{"compound": "baddeleyite (zirconium(IV) oxide)", "system": "Au_{Zr}, charge -1, atom: Au with 4 O at 1.96 to 2.03 Å, part of the defect", "method": "r2SCAN ΔSCF", "remark": "such values missed their lab check, which had only other elements; the frozen core may make Au's shifts too large", "ΔEB(Au 4f) relative to Au_Zr (q = -3) [eV]": 2.60, "Au 4f BE shift due to initial-state effects, relative to the Au-on-Zr defect at q = -3 [eV]": 2.93, "final-state contribution to the Au 4f core-level shift relative to Au on the Zr site in charge state -3 [eV]": -0.33}